Computed values

Be2BPN4 (Pc); r2SCAN meta-GGA; volume per atom 7 Å3/atom
CaCdGe2N4 (I-4), (110) surface, against: water; r2SCAN+rVV10 (remark: from the mean of two faces 1.3 eV apart); semi-local DFT ionization potential (IP) 5.41 eV; electron affinity Eea calculated with a semilocal XC functional 3.51 eV
ErTmAu2 (Fm-3m); r2SCAN with the RPA's correction; RPA-corrected average energy of a set of vacancies 1.36 eV
K15MgIn15SnO32 (Cm); r2SCAN meta-GGA; shear modulus μ 51 GPa; elastic modulus (E) 130 GPa
Sr16CrTe15O64 (P2); HSE06 hybrid DFT; calculated band-gap energy 2.8 eV
tantalum monocarbide (P6_3/mmc), (20-21) face; r2SCAN meta-GGA; surface formation energy 2.5 J/m2; vs measured: TaC (phase not stated): mean surface energy = 1.29 J/m² (1373 K)
InSn2Bi (Pmmn), neutral In vacancy, at the In-rich extreme; r2SCAN+rVV10; formation energy 0.6 eV
beta-Al2Te3 (P21/c); r2SCAN+rVV10; density 4.35 g/cm³; formation energy with respect to competing phases -19 meV/atom; atomisation energy per atom 3.51 eV atom⁻¹; vs measured: Al2Te3 (hexagonal, P63mc): density = 4.5 g/cm³; Al2Te3 (phase not stated): cohesive energy = 3.36 eV per atom (heats of formation)
CoCr2O6 (P42/mnm), neutral O vacancy, O-rich; r2SCAN meta-GGA; formation energy 2.4 eV
Be2Si2C3 (P-4m2); SCAN; density 2.99 g/cm³
ordered W0.5Mo0.5O3 (Pc); HSE06 hybrid DFT; calculated band-gap energy 3.1 eV
Ta6Co16Si7 G phase; r2SCAN meta-GGA; shear modulus μ 141 GPa; elastic modulus (E) 356 GPa
Mo6Ni16Si7 (Fm-3m), (110) surface, no spin; r2SCAN meta-GGA; surface formation energy 2.4 J/m2
K3TlNbO3F3 (I4mm); r2SCAN+rVV10; density 4.56 g/cm³; formation energy with respect to competing phases 29 meV/atom; atomisation energy per atom 4.78 eV atom⁻¹
Al8OsW11O48 (P2); r2SCAN meta-GGA; density 5.09 g/cm³; formation energy with respect to competing phases 32 meV/atom; atomisation energy per atom 6.34 eV atom⁻¹
Cu3TaTeSe3 (R3m); HSEsol; volume per atom 23 Å3/atom
gallium(III) nitride (R-3), (11-20) face; r2SCAN meta-GGA; surface formation energy 1.0 J/m2
Zr5O6S4 (I4/mmm), (101) surface; r2SCAN meta-GGA; surface formation energy 1.1 J/m2
copper zinc silicon selenide (Pna2_1); HSE06 hybrid DFT; calculated minimum direct band gap 2.01 eV; calculated band gap with SOC 1.95 eV; density 5.17 g/cm³; formation energy with respect to competing phases -18 meV/atom; vs measured: Cu2ZnSiSe4 (orthorhombic, Pmn21): density = 5.22 g/cm³; Cu2ZnSiSe4 (wurtz-stannite, Pmn21): smallest direct gap = 2.35 eV (300 K), band gap = 2.2 eV (300 K, indirect)
β-SO3 (P21/c); r2SCAN meta-GGA; net magnetic moment μ 0.0 μ_B/atom
ordered ZnSn0.5Si0.5N2 (Pc), (110) face; r2SCAN+rVV10 (remark: may be polar); surface formation energy 2.0 J/m2
ZrBr2 (P-1), (100) surface; r2SCAN meta-GGA; r²SCAN adsorption energy E_ads of molecularly adsorbed H2 -0.16 eV
Bi4Cu4O4S5 (P4/mmm); r2SCAN+rVV10; density 7.60 g/cm³; formation energy with respect to competing phases 63 meV/atom; atomisation energy per atom 3.87 eV atom⁻¹; total DOS at the Fermi energy 0.25 per eV per atom
ordered LiGa0.25Al0.75O2 (P1), neutral Ga vacancy, at the Ga-rich extreme; r2SCAN meta-GGA; formation energy 10.2 eV